Task: estimate the the learned potential PET-MAD, at its own relaxed structure and not DFT's result for Mo2O5 in I41/amd.
Answer: mean atomic volume of the MLFF-optimized structure 13.07 Å³/atom, ML-potential energy of formation for structures optimised with the same potential -2.056 eV per atom and ΔE_MLIP vs. competing phases (all phases MLIP-relaxed) 46 meV per atom